1. MoS2Se2Ta in P-6m2, neutral selenium vacancy (VSe), 24-atom cell, from the pure elements: optB88-vdW defect formation enthalpy ΔHf 2.9 eV
2. CaHf2O5 in Cmcm, hydrogen substitutional on oxygen (HO) (next to 2 Ca and 2 Hf), 1 in 20: MACE-MPA-0 (machine-learned potential) ΔE_sub 5.2 eV